Simulation summary

Within r²SCAN on HSE06 geometries, the Fe$_{\mathrm{Y}}$ defect in C-type yttrium oxide (charge 0, spin 5/2, on the Y site with 6 O at a mean 2.28 Å, about S6 symmetry, nucleus: Y with 6 O at 2.24 to 2.34 Å, 3.97 Å from the atom with the most spin, mean of 6 alike) (remark: hardly checked against measurements for such a metal; the isotropic part lacks core polarization) is found to have a ⁸⁹Y isotropic hyperfine coupling constant of -0.62 MHz and an anisotropic ⁸⁹Y hyperfine parameter b (A∥ = a + 2b) of -0.12 MHz.
Within PBEsol on HSE06 geometries, Y on Zr's site next to a vacancy of O in HfZrO4 [Pc] (polar orthorhombic phase, Hf and Zr in alternate (001) planes, charge +2, spin 1/2, on the O site with 1 Hf and 2 Zr at a mean 2.11 Å, about C1 symmetry, nucleus: Y with 7 O at 2.18 to 2.79 Å, part of the defect, 2.35 Å from the atom with the most spin) (remark: the isotropic part lacks core polarization) is found to have a ⁸⁹Y isotropic hyperfine coupling constant of 0.89 MHz and an anisotropic ⁸⁹Y hyperfine parameter b (A∥ = a + 2b) of -0.66 MHz.
Within PBEsol on HSE06 geometries, the Y$_{\mathrm{Hf}}$-Y$_{\mathrm{Hf}}$ complex in m-hafnium oxide (charge -1, spin 1/2, about C1 symmetry, nucleus: Y with 7 O at 2.17 to 2.31 Å, part of the defect, 2.26 Å from the atom with the most spin) (remark: a lower, rearranged state exists; the isotropic part lacks core polarization) is found to have a ⁸⁹Y isotropic hyperfine coupling constant of 2.98 MHz and an anisotropic ⁸⁹Y hyperfine parameter b (A∥ = a + 2b) of -0.14 MHz.
Within HSE06, the Y$_{\mathrm{Zr}}$-Y$_{\mathrm{Zr}}$ complex in m-zirconia (charge -1, spin 1/2, about C1 symmetry, nucleus: Y with 7 O at 2.18 to 2.34 Å, part of the defect, 2.34 Å from the atom with the most spin) (remark: this charge is never the stable one; the isotropic part lacks core polarization) is found to have a ⁸⁹Y isotropic hyperfine coupling constant of 4.34 MHz and an anisotropic ⁸⁹Y hyperfine parameter b (A∥ = a + 2b) of 0.14 MHz.